[vdW-DF2] HF on clean TiN(100), coverage 0.86 per nm², reacted: split into F (on Ti) and H (on Ti), 1 F-H bond opened: shortest bond from adsorbate F to surface Ti = 1.84 Å
[vdW-DF2] CHF3 adsorption complex on clean Ti(0001), adsorbed as the whole molecule, 0.84 per square nanometre: shortest bond from adsorbate F to surface Ti = 2.32 Å
[optB88-vdW] CF4 adsorbed on the clean C54 TiSi2(001) surface, adsorbed as the whole molecule, 0.64 per square nanometre (remark: the thin slab distorts; the surface is metastable, as it has a lower form): shortest bond from adsorbate F to surface Ti = 2.51 Å
[r2SCAN+rVV10] adsorbed TaF5 on clean anatase-TiO2(101), adsorbed as the whole molecule, 0.86 per square nanometre: shortest bond from adsorbate F to surface Ti = 2.16 Å, shortest bond from adsorbate Ta to surface O = 2.01 Å, largest change in Ta-F bond length on adsorption = 0.173 Å